Calculated properties

- Sc₄LiMg (#2): DFT-r2SCAN (remark: doubtful: the cells may differ in a second way, such as a distortion that only some of them made, so their differences needn't come from the stated change) average distance from each atom to its closest neighbor 2.995 Å, mean Mg–neighbor distance (12 nearest neighbors) 3.220 Å, mean Li–neighbor distance (12 nearest neighbors) 3.215 Å
- zinc-blende AlP (F-43m), +2% uniaxial strain along [110], other dimensions held: DFT-r2SCAN average distance from each atom to its closest neighbor 2.378 Å, d_min(P–first shell) 2.378 Å, distance from phosphorus to the furthest atom in its first coordination sphere 2.393 Å
- Rb₅AuI₄ (#139), +1.5% biaxial strain in the (001) plane, other dimensions held: DFT-r2SCAN average distance from each atom to its closest neighbor 3.630 Å, d_min(I–first shell) 3.626 Å, distance from iodine to the furthest atom in its first coordination sphere 3.730 Å
- CZTS (Cu₂ZnSnS₄) (#82), +3% uniaxial strain along [001], other dimensions held: DFT-HSE06 average distance from each atom to its closest neighbor 2.371 Å, d_min(Cu–first shell) 2.359 Å, distance from copper to the furthest atom in its first coordination sphere 2.364 Å
- Rb₂Li₂ThO₄ (#12), +2.25% biaxial strain in the (010) plane, other dimensions held: DFT-r2SCAN average distance from each atom to its closest neighbor 2.260 Å, d_min(O–first shell) 1.979 Å, distance from oxygen to the furthest atom in its first coordination sphere 2.330 Å
- Cs₂PbSe₂O₈ (#166), on the lattice of Rb2PbSe2O8: DFT-r2SCAN average distance from each atom to its closest neighbor 1.884 Å, mean bond length between the Cs site and its 10 nearest neighbours 3.033 Å
- CaGe (#63), +3% biaxial strain in the (001) plane, other dimensions held: DFT-r2SCAN average distance from each atom to its closest neighbor 2.883 Å, d_min(Ge–first shell) 2.605 Å, distance from germanium to the furthest atom in its first coordination sphere 2.605 Å
- GaAl₂AsBi₂ (#156), on the lattice of GaAl2AsSb2: DFT-r2SCAN average distance from each atom to its closest neighbor 2.564 Å, mean bond length between the Bi site and its 4 nearest neighbours 2.651 Å